First-principles data

With DFT-PBEsol, we obtain for the Ag2Co2Cu3 (001) surface (C2/m, no. 12) (11.8 Å film) a net magnetic moment of 0.5 μB/atom.

Calculations on the NiO4Ta (110) surface (I4_1md, no. 109) (11.6 Å film) with LDA+U yield a net magnetic moment of 0.2 μB/atom.

With SOGGA, we obtain for Ni8Cu (I4/mmm) a net magnetic moment of 0.5 μB/atom.

Calculations on the Ir2Ni8Zn (100) surface (C2/m, no. 12) (12.2 Å film) with DFT-PBEsol yield a net magnetic moment of 0.3 μB/atom.